gaseous AlMe2(SiH3)⁺, doublet, cation of: dimethyl(silyl)aluminium by ωB97X-D3(BJ) => Hirshfeld charge on the Al atom 0.70 e, Hirshfeld charge on each methyl ligand -0.03 e, Hirshfeld charge on the silyl ligand 0.36 e, Hirshfeld spin population on the Al atom 0.23, Hirshfeld spin population on each methyl ligand 0.08, Hirshfeld spin population on the silyl ligand 0.61
gaseous AlCl(OiPr)⁻, singlet, anion of: chloro(isopropoxo)aluminium by ωB97X-D3(BJ) => Hirshfeld charge on the Al atom -0.12 e, Hirshfeld charge on the Cl atom -0.43 e, Hirshfeld charge on the isopropoxo ligand -0.45 e
gaseous AlH(SiH3), name: hydrido(silyl)aluminium by ωB97X-D3(BJ) => Hirshfeld charge on the Al atom 0.27 e, Hirshfeld charge on the lone H on the central Al -0.16 e, Hirshfeld charge on the silyl ligand -0.11 e, Hirshfeld spin population on the Al atom 0.78, Hirshfeld spin population on the lone H on the central Al 0.07, Hirshfeld spin population on the silyl ligand 0.15
gaseous AlH3(OH2), name: aquatrihydridoaluminium by ωB97X-D3(BJ) => Hirshfeld charge on the Al atom 0.29 e, least positive Hirshfeld charge on one lone H on the central Al -0.20 e, most positive Hirshfeld charge on one lone H on the central Al -0.18 e, Hirshfeld charge on the aqua ligand 0.28 e
gaseous AlMe2(OSiMe3), name: dimethyl(trimethylsiloxo)aluminium by ωB97X-D3(BJ) => Hirshfeld charge on the Al atom 0.64 e, Hirshfeld charge on each methyl ligand -0.18 e, Hirshfeld charge on the trimethylsiloxo ligand -0.28 e
gaseous AlCl2(NEt2), name: dichloro(diethylamido)aluminium by ωB97X-D3(BJ) => Hirshfeld charge on the Al atom 0.54 e, Hirshfeld charge on each Cl atom -0.20 e, Hirshfeld charge on the diethylamido ligand -0.13 e
gaseous AlCl3(NCMe)⁻, doublet, anion of: (acetonitrile)trichloroaluminium by ωB97X-D3(BJ) => Hirshfeld charge on the Al atom 0.40 e, Hirshfeld charge on each Cl atom -0.33 e, Hirshfeld charge on the acetonitrile ligand -0.41 e, Hirshfeld spin population on the Al atom 0.05, Hirshfeld spin population on each Cl atom 0.00, Hirshfeld spin population on the acetonitrile ligand 0.94
gaseous AlF3(OMe2)⁺, doublet, in loosely held pieces, cation of: (dimethyl ether)trifluoroaluminium by ωB97X-D3(BJ) => Hirshfeld charge on the Al atom 0.89 e, least positive Hirshfeld charge on one F atom -0.27 e, most positive Hirshfeld charge on one F atom -0.26 e, Hirshfeld spin population on the Al atom 0.00, Hirshfeld spin population on each F atom 0.00
gaseous AlH2(OSiH3), name: dihydrido(siloxo)aluminium by ωB97X-D3(BJ) => Hirshfeld charge on the Al atom 0.60 e, Hirshfeld charge on each lone H on the central Al -0.16 e, Hirshfeld charge on the siloxo ligand -0.29 e
gaseous Al(OAc)3⁺, doublet, rearranged, cation of: tris(acetato)aluminium by ωB97X-D3(BJ) => Hirshfeld charge on the Al atom 0.63 e, Hirshfeld spin population on the Al atom 0.00
gaseous AlEtCl⁻, singlet, anion of: chloro(ethyl)aluminium by ωB97X-D3(BJ) => Hirshfeld charge on the Al atom -0.15 e, Hirshfeld charge on the ethyl ligand -0.42 e, Hirshfeld charge on the Cl atom -0.43 e
gaseous AlCl2(NSi2H6), name: dichloro(disilylamido)aluminium by ωB97X-D3(BJ) => Hirshfeld charge on the Al atom 0.59 e, Hirshfeld charge on each Cl atom -0.17 e, Hirshfeld charge on the disilylamido ligand -0.23 e